bare TiN(100) slab, reaction MoO2Br2 → MoO2Br2* (between the inhibitors) at a full inhibitor layer of aniline (bound by aniline → C6H6N* + ½ H2; 4.5 per nm²), A = 1.78 nm², P = 10 Pa
functional: transition-state theory on optB88-vdW//r²SCAN+rVV10
remark: not checked against measurements; from a constrained structure, not a true saddle; the top may be a constrained point on the way into the layer; with estimated vibrations
log10 of the reverse rate constant in s⁻¹ (400 °C): -6.2
log10 of the reaction probability per collision (400 °C): -8.9

Cu2O(100) with a bridging OH density of 5.6 nm⁻², as a model of the native oxide on Cu, reaction O-H* + Ru(cymene)(chd) → O-Ru(cymene)(chd·H)* (Ru(cymene)(chd) = (1,3-cyclohexadiene)(p-cymene)ruthenium), A = 1.43 nm², P = 10 Pa
functional: transition-state theory on r²SCAN+rVV10
remark: this method missed its lab check on sticking probabilities; a lower path may exist
log10 of the reverse rate constant in s⁻¹ (250 °C): 7.4